Computed values

Ag1 In1 Se2 Sn1 Te2 (space group P1) was studied in PBEsol+D3(BJ) (remark: doubtful: it includes the strain energy of another functional's geometry), where its energy relative to the composition-weighted average of AgInSnTe4 and AgInSnSe4 in their I-4 forms equals 6.165 meV/atom.